Simulation summary

With r2SCAN+rVV10, we obtain for the band of the wag of CH2 bonded to C and N (mixed with the twist of CH2 bonded to C and N; 2 modes per cell) at the reacting site after the step O-SiMe3* + SiH2(NEt2)2 → O-SiH2(NEt2)* + SiMe3(NEt2) (earlier: SiMe3(NMe2) binds at O-H and loses NMe2 as HNMe2) on α-cristobalite SiO2(101) with 4.9 single silanols per nm² (1.6 nm² cell) (remark: such values missed their lab check in r2SCAN+rVV10; the product may have lower forms) a lowest harmonic frequency in the band of 1363 cm⁻¹ and an ω_harm (highest mode of the band) of 1374 cm⁻¹.